DFT results

Within r2SCAN+rVV10, CoFe₃MnSc [R3m] is found to have a total magnetic moment per atom of 2.0 μ_B/atom. Within rev-vdW-DF2, Au₂Fe₃MnC₂ [Pm] is found to have a total magnetic moment per atom of 1.0 μ_B/atom. Within DFT-PBEsol, AlTiBiLaO₆ [R3] is found to have a total magnetic moment per atom of 0.1 μ_B/atom. Within DFT-r2SCAN, CrAl3 [I4/mmm] (remark: not the ground state) is found to have a total magnetic moment per atom of 0.5 μ_B/atom. Within PBEsol+SOC, SnMnAgCuSe₄ [I4̄] is found to have a total magnetic moment per atom of 0.6 μ_B/atom. Within AM05, WCrO4 [Immm] is found to have a total magnetic moment per atom of 0.0 μ_B/atom. Within DFT-HSE06, CoGaLa₂O₆ [R3̄] (constrained to the La₂InGaO₆ lattice) is found to have a total magnetic moment per atom of 0.4 μ_B/atom. Within DFT-r2SCAN, FeCuC5N6O [I4mm] (-2.4% biaxial strain in the (001) plane) is found to have a total magnetic moment per atom of 0.1 μ_B/atom.